Calculated properties

| Compound | Case | Functional | Remark | Energy relative to the bulk rutile (P42/mnm) phase and free H2O at 0 K [meV per cation] | Energy of the crystal that it was cut from relative to the bulk rutile (P42/mnm) phase [meV per cation] |
|---|---|---|---|---|---|
| a free-standing (001) film of 6 cation layers cut from anatase (I41/amd) TiO2 | 2×2 cell, with 3 H2O taken up on each face per 57 Å² cell | PBEsol on r2SCAN+rVV10 geometries | not checked against measurements; these methods wrongly put other TiO2 phases below rutile | -29.7 | -63.4 |